formula & system & theory & remark & result \\
\hline
a-Al$_{2}$O$_{3}$ (7.2 OH/nm²) & band of the bend of OH bonded to two Al (the 5th highest in wavenumber of 6 such; one mode per cell), cell covering 1.1 square nanometres & r²SCAN+rVV10 & such values missed their lab check in r2SCAN+rVV10; one small patch, and a learned potential made the glass & ω$_{harm}$ 875 cm-1; harmonic frequency with H replaced by D 691 cm-1 \\
the reaction SiH2F* → SiH2* + F* on Si/Ti-terminated C54-TiSi2(131) (axes a < b < c) & - & rev-vdW-DF2 & - & TS F···Si distance (bond cleavage) 1.97 angstrom; magnitude of the TS imaginary frequency with the slab atoms held fixed 96 cm-1; transition-state net Bader charge of the adsorbate -0.53 e; zero-point vibrational energy correction to the forward reaction barrier -0.02 eV \\
Mg + Ru system (two neutral atoms in free space) & state: lowest found, energy reference: free atoms & scalar-relativistic r²SCAN & not checked against measurements & interaction energy at a separation of 0.2 Å 9738.1 eV; interaction energy at a separation of 0.25 Å 5977.0 eV; interaction energy at a separation of 0.3 Å 3899.7 eV; interaction energy at a separation of 0.35 Å 2690.1 eV; interaction energy at a separation of 0.4 Å 1935.3 eV; interaction energy at a separation of 0.45 Å 1408.8 eV \\
aqueous cleavage of the Si-Si bond of SiF-Si under the dimer of a nine-atom cage cut from Si(100) and capped with H (a cluster model of silicon) by water & direct pathway with no adduct intermediate, in pure water, 3 extra water molecules treated explicitly & ωB97M-V/SMD//B3LYP-D4 & this method missed its lab check; the change with temperature is unreliable; a structure keeps a stray imaginary mode; the vibrations don't confirm a saddle; a lower path may exist & Gibbs free energy barrier at 80 °C (largest rise from the reactants or any preceding minimum) 105.5 kJ mol⁻¹; log10(k$_{Eyring}$/s⁻¹) per bond at 80 °C in pure water -2.7; Gibbs free energy barrier at 160 °C (largest rise from the reactants or any preceding minimum) 119.7 kJ mol⁻¹; log10(k$_{Eyring}$/s⁻¹) per bond at 160 °C in pure water -1.5 \\
single Ir adatom on fcc Co(111) & - & transition-state theory on r²SCAN+rVV10 with RPBE's prefactor & this method missed its lab check on barriers; only a scale, as the barrier is under 3 kT & k$_{hop}$ per path along the easiest direction (T = 25 °C) 7.2e+11 s⁻¹; k$_{hop}$ per path along the easiest direction (T = 100 °C) 8.7e+11 s⁻¹; k$_{hop}$ per path along the easiest direction (T = 250 °C) 1.1e+12 s⁻¹; k$_{hop}$ per path along the easiest direction (T = 400 °C) 1.2e+12 s⁻¹ \\
O + O system (two neutral atoms in free space) & collision: head-on, energy: CM frame, electronic state: lowest found & scalar-relativistic ωB97M-V & not checked against measurements & closest-approach distance at 3000 eV 0.1376 angstrom \\
non-crystalline In–Ga–Zn oxide with [In]:[Ga]:[Zn] = 5:1:3 & In atom (bonded to 6 O; 2.60 Å from the defect) at interstitial H (charge -1; as a hydroxyl; nearest metals In at 2.4 Å, In at 2.6 Å, In at 2.6 Å, Ga at 2.7 Å and In at 3.0 Å) & HSE06 on r²SCAN geometries & such values missed their lab check, which had only other elements; a learned potential made the glass; the structure isn't a minimum in HSE06; it may ionize in a larger cell; metals trap two of the electrons, and in HSE06 such forms are almost never as stable as charge +1 & C_Q(¹¹⁵In) 208 MHz \\
amorphous SiO$_{2}$ surface with an OH density of 4.1 nm⁻² & bis(cyclopentadienyl)ruthenium adsorbed on a full inhibitor layer of butylphosphonic acid (bound by BuPO3H2 + OH* → PC4H10O3* + H2O; 3.4 per nm²), less one molecule per cell,, cell footprint 1.45 nm² & optB88-vdW//r²SCAN+rVV10 & not checked against measurements; one patch of a glass that a learned potential made; the slab has a lower form & molecular adsorption energy (negative if bound) -1.27 eV \\
the aqueous cleavage of the Sc-O bond of Sc(OH)2(H2O)-OSc(OH)2(H2O) (a cluster model of Sc2O3) by H2O2 (keeping its O-O bond) & 3 further explicit waters, etchant at 1 mol/L, a path on which the metal first binds the new group & ωB97M-V/SMD//B3LYP-D4 & this method missed its lab check; includes the metal's uptake of water; the metal may hold too few waters; forms with a further bridge, which can be much lower, were left out & ΔE$_{elec}$ of the product complex vs. separated reactants -131.4 kJ mol⁻¹ \\
Al(CH$_{3}$)Cl$_{2}$* → Al(CH$_{3}$)Cl* + Cl* on Ru(0001) & - & harmonic transition-state theory on r²SCAN+rVV10//rev-vdW-DF2 & the same calculation in rev-vdW-DF2 missed its lab check on barriers; the path may not begin at the reactant's pose; no saddle, as the path falls straight to the products & log10 of the reverse rate constant in s⁻¹ at 300 °C, per site at unit coverages 10.2; log10 of the reaction probability per incident gas molecule at 300 °C 0.0 \\
gas-phase dissociative electron attachment e⁻ + SiH2(OtBu) → SiH2⁻ + OtBu & - & CCSD(T)//ωB97X-D3(BJ) & not checked against measurements & 0 K thermochemical threshold energy 2.73 eV \\
H/Si(100)-(2×1) at one H per dimer atom & HfI4 adsorbed, cell footprint 1.18 nm² & ωB97M-V//r²SCAN+rVV10 & not checked against measurements & molecular adsorption energy (negative if bound) -0.62 eV \\
hydroxylated monoclinic HfO$_{2}$($\bar{1}$11) with 2.3 terminal and 2.3 bridging OH/nm² & reaction O-H* + O-MoO2Cl* → (O)2MoO2* + HCl (later ligand exchange; following O-H* + MoO2Cl2 → O-MoO2Cl* + HCl; the grafted Mo is bonded to two O of the surface), cell cross-section 1.31 nm² parallel to the surface & rev-vdW-DF2//r²SCAN+rVV10 & r2SCAN+rVV10 missed its lab check on barriers; a higher saddle may lie on the way; a lower path may exist; the saddle may be that of another motion & activation energy barrier (E$_{a}$) 3.00 eV; reverse activation barrier with an intermediate as starting state 0.44 eV \\
wurtzite-structure ZnO with 25% of its cation sites occupied by Cd & (0001) film, +2% biaxial strain, one Zn$_{36}$Cd$_{12}$O$_{48}$ SQS, single-domain & DFT (r2SCAN) & the same calculation in r2SCAN+rVV10 missed its lab check & out-of-plane d$_{33}$,f of a substrate-clamped film 11.72 pm/V \\
annealed fcc Ir(100) surface with 4.2 randomly deposited Cl atoms per nm² & ensemble average over 2 supercells, each 118 Å² in surface area & PBEsol+SOC + Boltzmann transport & the same calculation in r2SCAN missed its lab check & surface diffuseness 1 − p (0 = fully specular) 0.709; resistivity increase due to surface scattering times film thickness, per surface, for thick films 5.45 μΩ cm nm \\
dissociative electron ionisation of isolated InH$_{3}$(CO) (products: InH$_{3}$, CO⁺, 2 e⁻) & - & B2GP-PLYP-D3(BJ)//ωB97X-D3(BJ) & not checked against measurements & 0 K thermochemical threshold energy 14.28 eV \\
gas-phase dissociative electron attachment e⁻ + GaCl2(OtBu) → GaCl(OtBu) + Cl⁻ & - & r²SCAN-D4//ωB97X-D3(BJ) & not checked against measurements & 0 K thermochemical threshold energy 0.55 eV \\
low-density amorphous InGaZnO$_{4}$ (5.24 g/cm³) & In atom (bonded to 6 O at 2.12 to 2.40 Å), defect-free, melt-quenched sample 2 & LAK on r²SCAN geometries & such values missed their lab check, which had only other elements; a learned potential made the glass & C_Q(¹¹⁵In) 227 MHz \\
gas-phase reaction InMe2(dmae) → InMe2 + dmae & dmae: 2-dimethylaminoethoxo & r²SCAN-D4//PBE0-D3(BJ) & not checked against measurements & reaction enthalpy for bond cleavage at 298 K 351.8 kJ mol⁻¹ \\
(203)[010] symmetric tilt grain boundary in WSi$_{2}$ with the C11b structure & - & DFT (r2SCAN) & not checked against measurements; a lower structure may exist & work of separation, W$_{sep}$ 3.35 J m⁻² \\
the gas-phase dissociative electron attachment e⁻ + GeH3(OSiMe3) → GeH2(OSiMe3) + H⁻ & - & ωB97M-V//ωB97X-D3(BJ) & not checked against measurements & 0 K thermochemical threshold energy 2.73 eV \\
breaking of the Si-N bond in a cluster model of SiCN, Si(NH$_{2}$)$_{3}$-N(CH$_{3}$)SiH$_{3}$, on reaction with F⁻ in the aqueous phase & 3 additional explicit H₂O, etchant at 1 mol L⁻¹, associative reaction path & ωB97M-V/C-PCM//B3LYP-D4 & this method missed its lab check; ωB97M-V's Si-N barriers are far below those from measured etch rates & Gibbs free energy barrier at 25 °C (largest rise from the reactants or any preceding minimum) 84.7 kJ mol⁻¹; log10 of the Eyring rate constant per bond (s⁻¹) at 25 °C and 1 M etchant -2.0 \\
germanium (100)-(2×1) with a single chlorine on each dimer atom & etch step (*Ge)2(*GeCl)GeCl + H(g) → (*Ge)2GeHCl + *GeCl• (H• breaking the Ge-Ge dimer bond), simulation cell with a 1.28 nm² cross-section parallel to the surface & RPBE//r²SCAN+rVV10 & not checked against measurements & product energy with respect to the separated reactants -1.15 eV \\
WC-type MoP & - & TASK & not checked against measurements & G/A (ballistic) across (0001) 0.737 ×10¹⁵ S/m²; G/A (ballistic) across (10$\bar{1}$0) 0.592 ×10¹⁵ S/m²; G/A (ballistic) across (11$\bar{2}$0) 0.599 ×10¹⁵ S/m²; G/A (ballistic) across (10$\bar{1}$1) 0.683 ×10¹⁵ S/m²; average Sharvin conductance per unit area over all plane orientations 0.657 ×10¹⁵ S/m² \\